Computed values

- rhombohedral KNbO3 (R3m): r²SCAN median energy of the optical transitions 6.145 eV
- SnGeSe4 (P2221), 2 + 2 superlattice: GW (G0W0 from r2SCAN) median energy of the optical transitions 5.824 eV
- cubic calcium titanium trioxide: r²SCAN median energy of the optical transitions 6.418 eV
- cubic perovskite lanthanum aluminium oxide: WC median energy of the optical transitions 8.686 eV
- Si (P43212): LDA median energy of the optical transitions 2.716 eV